Simulation summary

Compound; Symmetry; Theory; Shortest Ge–neighbor distance in the first coordination shell [Å]; Maximum first-shell bond length around germanium [Å]
Sn3PbGe4Si4; Cm, monoclinic; DFT (r2SCAN); 2.385; 2.662